DFT results

compound & system & theory & remark & log10 of the rate constant from the adsorbed state in s⁻¹ at 250 °C \\
\hline
a-SiO$_{2}$ slab with 4.1 surface OH per nm² & reaction O-[C4H12NSi]* + HfCp(NMe2)3 → O-Hf(C5H5)(NMe2)2* + [C4H12NSi]NMe2 (HfCp(NMe2)3 = (cyclopentadienyl)tris(dimethylamido)hafnium) at a full inhibitor layer of bis(dimethylamino)dimethylsilane (bound by SiMe2(NMe2)2 + H* → SiC4H12N* + C2H7N; 2.1 per nm²), less one molecule per cell,, lateral cell area 1.45 nm², under 10 Pa of gas & transition-state theory on rev-vdW-DF2//r2SCAN+rVV10 & not checked against measurements; one patch of a glass that a learned potential made; the reference layer relaxed to a lower form; the slab has a lower form; with estimated vibrations & -9.3 \\